Simulation summary

According to r2SCAN, a single quintuple layer of AlInSe3 in the α-In2Se3 type with Se-Al-Se-In-Se atomic sheets from the bottom (coherent polarization reversal at fixed lattice, polar form having its fourfold metal below) (remark: not checked against measurements) has a switching barrier (from the polar form) of 279.25 meV per 5-atom cell and a switching barrier (back from the reversed form) of 79.83 meV per 5-atom cell.